DFT results

1. (2×2)-O_hcp/Ru(0001) at θ_O = 0.25, O atom (bonded to O, and to 2 Ru of the surface) of intact adsorbed O3, adsorbate coverage of 0.99 per nm²: PBEsol ΔSCF on r2SCAN+rVV10 geometries (remark: at best metastable, as a reacted form is lower) Fermi-referenced O 1s XPS binding energy calibrated to a single measured peak 531.43 eV
2. α-cristobalite SiO2(101) surface with 4.9 single silanol groups per nm², surface O atom (bonded to Si, and to Al of the adsorbate; 0.4 Å below the adsorbate-free surface's top heavy atom) beside the adsorbed product of the step O-AlCl2* + NH3 → O-AlCl(NH2)* + HCl (earlier: AlCl3 monomer binds at O-H and loses Cl as HCl), adsorbate coverage of 0.61 per nm²: HSE06 ΔSCF on r2SCAN+rVV10 geometries (remark: its lab check passed, but had no case like this; the product may have lower forms) binding energy E_b of the oxygen 1s level with respect to the vacuum level of the surface without adsorbates (calibrated to one measured line) 537.00 eV, O 1s relative binding energy (substrate line set to zero) -0.95 eV
3. sandwich of non-crystalline ZrO2 between TiN(001) slabs (oxygen content raised by 5.2 atoms per nm²), O atom (bonded to 2 Ti at 1.88 to 2.13 Å and 2 Zr at 2.31 to 2.68 Å; 1.8 Å into the amorphous ZrO2 from the electrode's outer plane) in a stack: PBEsol ΔSCF on r2SCAN geometries (remark: atoms' shifts narrowly missed their lab check; one small model of the interface; the oxide's binding energies are probably too high) XPS binding energy of O 1s with respect to the Fermi level, calibrated to a single experimental line 529.54 eV
4. monoclinic HfO2(010) between Mo(110) electrodes with 5.6 more O per nm², O atom (bonded to 1 Hf at 2.08 Å and 3 Mo at 2.11 to 2.34 Å; 1.4 Å outside the electrode's outer plane) in a stack: r2SCAN ΔSCF (remark: atoms' shifts narrowly missed their lab check; one small model of the interface; the oxide's binding energies are probably too high) XPS binding energy of O 1s with respect to the Fermi level, calibrated to a single experimental line 530.86 eV
5. β-Si3N4 (0001) with surface densities of 6.0 nm⁻² for NH2 and 6.0 nm⁻² for NH, O atom (in C6O6W; bonded to C, and to Si of the surface) of reacted W(CO)6 (turned into C6H2NO6W (with NH2 from the slab, on Si)), adsorbate coverage of 0.67 per nm²: PBEsol ΔSCF on r2SCAN+rVV10 geometries (remark: its lab check passed, but had no case like this; other products may be lower) binding energy E_b of the oxygen 1s level with respect to the vacuum level of the surface without adsorbates (calibrated to one measured line) 536.49 eV
6. amorphous InGaZnO4 surface with OH at an areal density of 6.9 nm⁻², surface O atom (bonded to H and Ga, and to Zr of the adsorbate; donating an H bond to O; 1.1 Å below the adsorbate-free surface's top heavy atom) beside intact adsorbed ZrCp(NMe2)3, adsorbate coverage of 0.86 per nm²: HSE06 ΔSCF on r2SCAN+rVV10 geometries (remark: its lab check passed, but had no case like this; one small patch, and a learned potential made the glass; the surface is metastable, as it has a lower form; at best metastable, as a reacted form is lower) binding energy E_b of the oxygen 1s level with respect to the vacuum level of the surface without adsorbates (calibrated to one measured line) 536.36 eV, O 1s relative binding energy (substrate line set to zero) 1.82 eV
7. pristine iridium (111) substrate, O atom (bonded to C; O-C 1.14 Å; one of 3 alike) of intact adsorbed Mo(CO)6, adsorbate coverage of 0.98 per nm²: PBEsol ΔSCF on r2SCAN+rVV10 geometries (remark: its lab check passed, but had no case like this; at best metastable, as a reacted form is lower; a charge-transfer final state, so the main line may lie higher) Fermi-referenced O 1s XPS binding energy calibrated to a single measured peak 532.21 eV
8. hydroxylated alpha-phase Al2O3 (0001) with 15.3 × 10¹⁴ bridging OH groups per cm², surface O atom (bonded to 2 Al, and to Zr of the adsorbate; accepting an H bond from O; level with the adsorbate-free surface's top heavy atom) beside the adsorbed product of the step O-H* + ZrCp(NMe2)3 → O-Zr(C5H5)(NMe2)2* + HNMe2, adsorbate coverage of 0.73 per nm²: HSE06 ΔSCF on r2SCAN+rVV10 geometries (remark: its lab check passed, but had no case like this; the product may have lower forms) binding energy E_b of the oxygen 1s level with respect to the vacuum level of the surface without adsorbates (calibrated to one measured line) 533.30 eV, O 1s relative binding energy (substrate line set to zero) -0.85 eV
9. clean (-111) face of HfO2 in the monoclinic phase, surface O atom (bonded to N of the adsorbate; 2.2 Å above the adsorbate-free surface's top heavy atom) beside reacted NF3 (split into NO (with O from the slab, with no bond to the surface) and 3 × F (on Hf)), adsorbate coverage of 0.76 per nm²: PBEsol ΔSCF on r2SCAN+rVV10 geometries (remark: its lab check passed, but had no case like this; other products may be lower; less sure, as electrons probably drifted into a level that the hole pulls down) binding energy E_b of the oxygen 1s level with respect to the vacuum level of the surface without adsorbates (calibrated to one measured line) 541.34 eV, O 1s relative binding energy (substrate line set to zero) 5.68 eV
10. bare TiN(100) surface, O atom (bonded to Mo, and to Ti of the surface; one of 2 alike) of intact adsorbed MoO2Cl2, adsorbate coverage of 0.86 per nm²: RPBE ΔSCF on r2SCAN+rVV10 geometries (remark: its lab check passed, but had no case like this) Fermi-referenced O 1s XPS binding energy calibrated to a single measured peak 529.85 eV
11. bare Si(100), with buckled dimers (p(2×2)), O atom (in Cl2MoO; bonded to Mo, and to Si of the surface) of reacted MoOCl4 (split into Cl2MoO (on Si) and 2 × Cl (on Si)), coverage 0.85 per nm²: r2SCAN ΔSCF on r2SCAN+rVV10 geometries (remark: its lab check passed, but had no case like this; other products may be lower; less sure, as electrons probably drifted into a level that the hole pulls down) binding energy E_b of the oxygen 1s level with respect to the vacuum level of the surface without adsorbates (calibrated to one measured line) 536.42 eV
12. Ti3AlC(001)/a-HfO2/Ti3AlC(001) MIM structure, O atom (bonded to 1 Al at 1.87 Å and 2 Hf at 2.10 to 2.11 Å; bonded to the added Al; 2.0 Å into the amorphous HfO2 from the electrode's outer plane) at Al on Ti's site (in the electrode's outer plane) in a stack: LAK ΔSCF on r2SCAN geometries (remark: atoms' shifts narrowly missed their lab check; one small model of the interface; the stack's own moments are left out; the oxide's binding energies are probably too high) XPS binding energy of O 1s with respect to the Fermi level, calibrated to a single experimental line 531.37 eV